First-principles data

## (110)-oriented K₂PuCl₆ surface (C2/m), 17.6 Å slab
r²SCAN results
electron affinity: 5.4 eV

## (112̄0)-oriented SrFeO₆I surface (P312), 7.8 Å slab
BLYP results
remark: not the ground state
electron affinity: 5.3 eV

## ScSbSeTe₂ (C2/m), sheet, layer count 1
rVV10 results
electron affinity: 4.4 eV

## CrAlSe3 (P21/m), sheet, 1 layer
revTPSS results
electron affinity: 4.7 eV

## (010)-oriented Sn₂STe surface (Pmc2₁), 4.6 Å slab
r²SCAN results
electron affinity: 3.9 eV

## (010)-oriented BaSrCrO₄ surface (P2₁/m), 5.8 Å slab
HSE results
electron affinity: 1.5 eV

## (010)-oriented Cs₂OsO₂F₄ surface (C2/m), 12.6 Å slab
GGA-PBEsol results
electron affinity: 4.0 eV

## (112̄0)-oriented Mg₂Zn₃Se₂Te₃ surface (R3m), 6.4 Å slab
HSE results
electron affinity: 3.2 eV

## (111)-oriented fluorite-type uranium dinitride surface, 12.1 Å slab
r²SCAN results
electron affinity: 4.7 eV

## (010)-oriented Pb₃SeTe₂ surface (C2/c), 13.4 Å slab
DFT-LDA results
electron affinity: 4.1 eV

## beta-RbCrCl3 (C2/m), (100) surface, 18.0 Å film
HSE results
remark: not the ground state
electron affinity: 2.1 eV

## TaMoSe₄ (Cm), sheet, 2L
r²SCAN+D3(BJ) results
electron affinity: 5.4 eV